Computed values

r2SCAN+rVV10 run on OH-terminated amorphous InGaZnO4 (6.9 OH nm⁻²), C atom (in CH3O; bonded to 3 H and O) of reacted MeOH (split into CH3O (on Ga) and H (on O)), surface coverage 0.86 nm⁻² (remark: one small patch, and a learned potential made the glass; the surface is metastable, as it has a lower form; other products may be lower) finished: smallest bonded C–H distance = 1.09 Å, max. C-H bond distance = 1.10 Å, C–O bond length = 1.41 Å, vertical distance above the highest heavy atom of the adsorbate-free surface = 1.3 Å
scalar-relativistic r2SCAN run on an isolated pair of neutral Rb and Ir atoms, lowest electronic state found, spin-unrestricted finished: expectation value of the S² operator with the atoms 1.4 Å apart = 0.00, expectation value of the S² operator with the atoms 1.5 Å apart = 0.00, expectation value of the S² operator with the atoms 1.6 Å apart = 0.00, expectation value of the S² operator with the atoms 1.8 Å apart = 0.00, expectation value of the S² operator with the atoms 2 Å apart = 2.02, expectation value of the S² operator with the atoms 2.2 Å apart = 2.02
rev-vdW-DF2 run on CHNCH adsorbed on the Al/Ir-terminated IrAl(110) surface (remark: this method missed its lab check) finished: formation energy referenced to gas-phase CH4, NH3 and H2 = 2.98 eV
PBE0-D3(BJ)/SMD//B3LYP-D4 run on H3PO4-induced splitting of Si(NH2)3-N(CH3)SiH3 (SiCN model cluster) at its Si–N bond under aqueous conditions, microsolvated by 3 extra waters, 1 mol/L etchant, associative route, not the most favorable path found (remark: this method missed its lab check; ωB97M-V's Si-N barriers are far below those from measured etch rates) finished: ΔG‡(25 °C, largest rise from reactants or any earlier minimum) = 31.8 kJ mol⁻¹
r2SCAN ΔSCF on r2SCAN+rVV10 geometries run on OH-terminated amorphous Al2O3 (7.2 OH nm⁻²), O atom (bonded to C and Si, and to Al of the surface) of intact adsorbed SiMe3(OMe), surface coverage 0.90 nm⁻² (remark: not checked against measurements; one small patch, and a learned potential made the glass; the surface is metastable, as it has a lower form) finished: core-level O 1s binding-energy shift (relative to O bonded to C and Si in gaseous SiMe3(OMe)) = 1.01 eV, initial-state part of the O 1s shift (relative to O bonded to C and Si in gaseous SiMe3(OMe)) = 2.08 eV, final-state (screening) part of the O 1s shift (relative to O bonded to C and Si in gaseous SiMe3(OMe)) = -1.07 eV
PBEsol ΔSCF on r2SCAN+rVV10 geometries run on OH-terminated m-HfO2(-111) (terminal OH: 2.3 nm⁻², bridging OH: 2.3 nm⁻²), Si atom (bonded to 2 H and Si, and to O of the surface) of intact adsorbed Si2H6, surface coverage 0.76 nm⁻² (remark: not checked against measurements) finished: Si 2p3/2 core-level shift with respect to Si bound to 3 H and another Si in gaseous Si2H6 = -0.95 eV
PBEsol ΔSCF on r2SCAN+rVV10 geometries run on Mo(110) with half a monolayer of O adsorbed at three-fold hollows in a (2×1) pattern, C atom (bonded to 2 H and 2 C; one of 2 alike) of intact adsorbed BuOH, surface coverage 0.89 nm⁻² (remark: its lab check passed, but had no case like this; the hole is probably overscreened in this small cell) finished: C 1s XPS peak position on a Fermi-referenced binding-energy scale calibrated with one measured line = 285.12 eV
B2GP-PLYP-D3(BJ)//ωB97X-D3(BJ) run on gas-phase dissociative electron attachment e⁻ + GeMeF3 → GeMeF2⁻ + F (remark: not checked against measurements) finished: thermochemical threshold at 0 K = 3.08 eV
optB86b-vdW run on bilayer of H-WSTe (S-W-Te from the bottom) on MoSe2 midway between AbA BcB and AbA CaC stacking, registry given bottom first, anions in caps, strained to a shared lattice constant a (remark: not checked against measurements; sensitive to the choice of valence shells) finished: energy relative to AbA BcB stacking = 20.68 meV per unit cell, van der Waals gap (distance between facing atomic planes) = 3.180 Å
a collision-limit estimate on ωB97M-V//PBE0-D3(BJ) with Lindemann falloff run on gas-phase reaction OCHNCO → HCO + NCO (remark: not checked against measurements) finished: log k upper limit (base 10, k in s⁻¹) at 300 °C and 100 Pa N2 = -19.2
r2SCAN meta-GGA run on amorphous 2:1:1 indium-gallium-zinc oxide, Zn atom (bonded to 4 O at 1.86 to 2.00 Å), defect-free, melt-quenched sample 4 (remark: such values missed their lab check; a learned potential made the glass) finished: ⁶⁷Zn quadrupole coupling C_Q (eQV_zz/h) = -23.8 MHz, η_Q = 0.89
HISS run on amorphous gallium zinc oxide (1:5 Ga:Zn) with one O replaced by N, oxygen site, original nearest neighbors: Ga 1.80 Å, Zn 1.89 Å, Zn 1.98 Å (remark: a learned potential made the glass; not checked against measurements, and a related check on crystals missed; a single hole may be bound too weakly; one site in one model) finished: donor ionization energy (+1/0) = 2.03 eV, charge-state transition level (0/−1) under the CBM = 0.28 eV, charge-state transition level (+1/0) referenced to the VBM = 1.36 eV, acceptor ionization energy (0/−1) = 3.10 eV